First-principles data

We ran r2SCAN+rVV10 with HSE06 band edges on Pd(001) on top of baddeleyite-type ZrO2(001) and found that its electron barrier is 1.83 eV.
We ran r2SCAN+rVV10 on R-3c NdAlO3(10-14) on P-4m2 CdZnTe2(100) [zincblende (110)] and found that its work of separation is 0.77 J/m², its shortest distance across is 1.96 Å and its interface dipole is -0.65 eV.
When La(0001) (P6_3/mmc) deposited on BaPdS2(110) (Cmcm) is calculated with r2SCAN+rVV10, the shortest distance across is 2.68 Å and the interface dipole is 0.77 eV.
When a Gd5Si3 contact to Si(100), with Al segregated at the interface is calculated with r2SCAN with HSE06 band edges (remark: this method failed its lab check; 4f levels left out), the electron barrier is 0.19 eV and the hole barrier is 0.93 eV.
We ran HSE on CdSe(110) (F-43m) on CuGaTe2(110) (I-42d) (remark: this method missed its lab check) and found that its conduction offset (film less substrate) is -1.01 eV.
We ran r2SCAN with HSE06 band edges on a ZrGa2 contact to Ge(110) (remark: this method failed its lab check) and found that its electron barrier is 0.43 eV and its hole barrier is 0.22 eV.
We ran r2SCAN+rVV10 with HSE06 band edges on LuMg(100) (Pm-3m)/BaWO4(001) (I4_1/a) (remark: this method failed a lab check: a barrier's change between two metals on one substrate) and found that its electron barrier is 0.74 eV and its hole barrier is 5.48 eV.
We ran r²SCAN on a solid solution of bromine in ruthenium at a temperature of 500 K and found that its free energy of segregation to grain boundaries is -1.659 eV, its segregation energy at the deepest site is -1.923 eV and its volume added per dissolved atom is 5.021 Å³.
When an Al contact to β-Ga2O3(001) is calculated with r2SCAN with HSE06 band edges (remark: this method failed its lab check), the electron barrier is -0.05 eV and the hole barrier is 4.23 eV.
When an InP3 contact to 3C-SiC(110) is calculated with r²SCAN, the interface energy is 2.07 J/m².
We ran r²SCAN on amorphous Si0.7Ba0.3O1.7 deposited on GaN (remark: a learned potential made the glass) and found that its insulator density is 3.328 g/cm³ and its insulator's optical permittivity is 2.449.
We ran r2SCAN+rVV10 on K(110) on top of SrF2(110) (remark: this method failed a lab check: a work of adhesion's change between two substrates) and found that its work of separation is 0.36 J/m², its work of adhesion (at most twice the metal's surface energy) is 0.26 J/m² and its contact angle is 0 degrees.